First-principles data

Q: What does DFT-HSE06 give for CsSnCl3 (space group I23)?
A: The calculated band-gap energy is 1.84 eV.
Experimentally, CsSnCl3 (phase not stated) has an optical gap of 2.88 eV (optical transmission).

Task: estimate the DFT-HSE06 result for orthorhombic Ir2S3 (space group Pbcn).
Answer: calculated band-gap energy 1.78 eV